Simulation summary

DFT (r2SCAN) predicts that the (10-1) CsNdP4O12 surface (P21) (top layer a half-occupied layer of O, then 2 O, a half-occupied layer of O and NdP, from the bulk band edges) (remark: 4f levels left out) has an IP of 8.2 eV.